First-principles data

diffusion of Nb along the fcc Rh Σ5 (310)[001] symmetric tilt GB by RPBE (remark: the same calculation in r2SCAN missed its lab check; may depend on the cell's width) => migration barrier of the Nb interstitial or interstitialcy (along [001]) 0.57 eV